Simulation summary

amorphous Al₂O₃ surface bearing 7.2 OH groups per nm², reaction [C2H5O]* + Mo(CO)6 → [C2H5O]Mo(CO)5* + CO at a full inhibitor layer of ethanol (bound by EtOH + OH* → C2H5O* + H2O; 5.4 per nm²), 1.11 nm² cell, gas at 10 Pa
functional: transition-state theory on ωB97M-V//r²SCAN+rVV10
remark: not checked against measurements; one patch of a glass that a learned potential made; the slab has a lower form; with estimated vibrations
Arrhenius activation energy for reaction from the adsorbed state (250 °C): 1.58 eV
log10 of the first-order rate constant for reaction of the adsorbed species, in s⁻¹, at 250 °C: -3.0
log10(k_−1/s⁻¹) for the reverse step at 250 °C: 12.6
decadic logarithm of the reaction probability per incident molecule at 250 °C: -14.1

amorphous hydrogenated silicon carbonitride (a-SiCN:H) containing 39 at.% hydrogen (Si₃₆N₂₂C₂₈H₅₄ model), reaction Si-N + CH3OH → Si-OCH3 + H-N of one molecule with one Si-N bond, at one 1.75 Å bond picked for a low transition state, with the attacked Si bonded to 1 H and 3 N, and the leaving N to 3 Si at angles of 113° and 122° to the bond, with the molecule beside it, before it reacts
functional: r²SCAN+rVV10
remark: the glass is a bond-switching model
net Bader charge of the silicon atom under attack: 2.98 e
partial charge (Bader) on the leaving N: -2.31 e
atoms-in-molecules (AIM) net charge of the molecule's oxygen: -1.17 e
QTAIM charge of the transferred H atom: 0.60 e

LaF₃ (0001) surface, ligand transfer F* + Hacac → acac* + HF, which hands acac to a top La atom (originally bonded to 9 F), 1.33 nm² cell
functional: r²SCAN+rVV10
remark: other bonds change too
ZPE(TS) − ZPE(adsorbed state): -0.08 eV
ZPE correction to the transition-state energy (vs. separated reactants): -0.01 eV

a-In₂O₃, H on metal at an O vacancy holding one H (charge +1)
functional: DFT-r2SCAN
remark: such values missed their lab check, which had only other elements; a learned potential made the glass; some sites include a lasting rearrangement of the glass
mean magnitude of the ²H quadrupolar coupling constant C_Q over 12 sites: 0.045 MHz
min abs(C_Q) for ²H over 12 sites: 0.026 MHz
maximum magnitude of the ²H quadrupolar coupling constant C_Q over 12 sites: 0.065 MHz
standard deviation (1σ) of the magnitude of the ²H quadrupolar coupling constant C_Q over 12 sites: 0.011 MHz

HfO₂ in the tetragonal P42/nmc structure with Yb replacing 6.25% of the cations, charge-balanced by vacancies on 1.56% of the O sites, stress-free, one quasi-random Hf30Yb2O63 cell
functional: DFT-PBEsol
remark: the same calculation in r2SCAN+rVV10 missed its lab check
energy relative to the polar o-phase (Pca2_1): 40.2 meV per formula unit

amorphous TiO2 with 4.1 OH per nm², TiCl4 adsorbed on a full inhibitor layer of butanethiol (bound by BuSH + OH* → C4H9S* + H2O; 2.7 per nm²), less one molecule per cell,, 1.46 nm² cell
functional: rev-vdW-DF2//r²SCAN+rVV10
remark: not checked against measurements; one patch of a glass that a learned potential made
adsorption energy for molecular (undissociated) adsorption, negative if favourable: -1.26 eV

amorphous In-Ga-Zn-O (In:Ga:Zn = 5:1:6), hydroxyl's O at interstitial H (charge +1)
functional: LAK with a full core hole on r²SCAN geometries
remark: such values missed their lab check; a learned potential made the glass; some sites include a lasting rearrangement of the glass
16-site average of the O K-edge NEXAFS centroid shift with respect to the same atom in the defect-free cell: 0.94 eV
ΔE_centroid (O K-edge XAS, same atom with defect minus without, min over 16 sites): 0.62 eV
O K-edge absorption centroid shift relative to the same atom without the defect, maximum over 16 sites: 1.61 eV
O K-edge XAS centroid shift std. dev. (1σ, 16 sites): 0.27 eV
shift in the centre of gravity of the O K-edge absorption with respect to the same atom in the absence of the defect, mean across the 8 sites with 2 In and 1 Zn bonded neighbours: 0.93 eV
shift in the centre of gravity of the O K-edge absorption with respect to the same atom in the absence of the defect, mean across the 5 sites with 1 In and 2 Zn bonded neighbours: 0.96 eV

amorphous HfO2 with 6.7 OH per nm², reaction [C4H10N]* + HfCl4 → Cl* + [C4H10N]HfCl3 at a full inhibitor layer of butylamine (bound by BuNH2 + OH* → C4H10N* + H2O; 4.2 per nm²), 1.19 nm² cell, gas at 10 Pa
functional: transition-state theory on HSE06-D3(BJ)//r²SCAN+rVV10
remark: not checked against measurements; one patch of a glass that a learned potential made; with estimated vibrations
log₁₀ of the net reaction rate per surface site (s⁻¹) at 150 °C, side reactions ignored: -1.9
log₁₀ of the net reaction rate per surface site (s⁻¹) at 250 °C, side reactions ignored: -1.8
log₁₀ of the net reaction rate per surface site (s⁻¹) at 350 °C, side reactions ignored: -1.8

bare molybdenum(110), reaction [CH2O]* + Mo(NtBu)2(NMe2)2 → NMe2* + [CH2O]Mo(NtBu)2(NMe2)* (Mo(NtBu)2(NMe2)2 = bis(tert-butylimido)bis(dimethylamido)molybdenum) at a full inhibitor layer of trimethoxy(propyl)silane (bound by Si(nPr)(OMe)3 → SiC5H13O2* + CH2O* + ½ H2; 2.0 per nm²), less one molecule per cell,, 1.54 nm² cell, gas at 10 Pa
functional: transition-state theory on optB88-vdW//r²SCAN+rVV10
remark: not checked against measurements; with estimated vibrations
Arrhenius activation energy for reaction from the adsorbed state (250 °C): 1.08 eV
log10 of the first-order rate constant for reaction of the adsorbed species, in s⁻¹, at 250 °C: -1.0
log10(k_−1/s⁻¹) for the reverse step at 250 °C: 2.6
log10(forward TOF / s⁻¹) at 250 °C, without the back reaction: -3.7

amorphous In-Ga-Zn oxide (In:Ga:Zn = 2:1:1), O atom (bonded to 3 In and 1 Zn; 3.63 Å from the defect) at an O vacancy (charge 0; the missing O was bonded to 1 In, 1 Ga and 1 Zn; nearest metals Ga at 1.4 Å, In at 1.8 Å, Zn at 2.0 Å, In at 3.6 Å and In at 3.8 Å)
functional: DFT-r2SCAN
remark: not checked against measurements; a learned potential made the glass; with the core hole its sign may differ
O 1s binding energy shift without final-state effects, relative to the O average in the defect-free film: 0.55 eV
initial-state O 1s core-level binding energy shift relative to the same atom in the defect-free structure: 0.04 eV

dicobalt hexacarbonyl tert-butylacetylene adsorbed on hydroxylated bixbyite Y2O3(111), with 3.1 bridging OH per nm², coverage 0.52 per nm², intact
functional: ωB97M-V//r²SCAN+rVV10
remark: not checked against measurements
adsorbate binding energy Eb (more negative = stronger binding): -1.63 eV

P in place of one Ir atom 0.3 Å below the Al/Ir-terminated IrAl(110) surface, P relaxes off the site
functional: BEEF-vdW on rescaled rev-vdW-DF2 geometries
remark: the same calculation in rev-vdW-DF2 missed its lab check on pure metals
substitution energy E_sub with PH₃ gas minus 3/2 H₂ as the P reservoir and solid Ir as the Ir reservoir: 0.97 eV
energy of the impurity at this site relative to the same kind of site 4.4 Å deep (negative means more stable here): -2.17 eV

MoCl5 adsorbed on bare Cu2O(111), coverage 0.81 per nm², intact
functional: rev-vdW-DF2//r²SCAN+rVV10
remark: not checked against measurements; partly dissociated, with a bond stretched by over 18%; the gap nearly closes, so it's sensitive to the cell and method; distant slab atoms move, so it may depend on the cell's size; the surface is metastable, as it has a lower form; at best metastable, as a reacted form is lower in r2SCAN+rVV10
adsorbate binding energy Eb (more negative = stronger binding): -3.92 eV

amorphous InGaZnO₄ cooled from the melt at 3 K/ps, O atom (bonded to 3 In; 2.48 Å from the defect) at interstitial H (charge -1; as H on metal; nearest metals Zn at 1.6 Å, Zn at 1.9 Å, In at 2.5 Å, Zn at 2.7 Å and In at 2.8 Å)
functional: DFT-r2SCAN
remark: such values missed their lab check; a learned potential made the glass; usually not the lowest form at this charge; includes a lasting rearrangement of the glass
nuclear quadrupole coupling constant C_Q of ¹⁷O: 5.08 MHz
EFG asymmetry parameter η: 0.38

amorphous In-Ga-Zn-O (In:Ga:Zn = 3:1:2), In atom (neighbours O at 2.08, 2.13, 2.27, 2.29 and 2.32 Å; H at 1.95 Å; nearest metal Zn at 3.18 Å; 1.95 Å from the defect) at an O vacancy holding one H (charge +1; as H on metal; the missing O was bonded to 4 In; nearest metals In at 2.1 Å, In at 2.3 Å, In at 2.3 Å, In at 2.5 Å and Ga at 3.5 Å)
functional: LAK ΔSCF on r²SCAN geometries
remark: not checked against measurements; a learned potential made the glass; without the cell's charged background, about 0.2 eV higher per unit of positive charge
ΔBE(In 3d) relative to the In mean in the defect-free film: 0.29 eV

clean (111) surface of copper, C atom (bonded to O and 2 C) of intact adsorbed acetone, coverage 1.14 per nm²
functional: r²SCAN+rVV10
bond length d(C-O): 1.23 angstrom
bonded C–C distance: 1.49 angstrom
Δz above the uppermost heavy atom of the adsorbate-free surface: 3.2 angstrom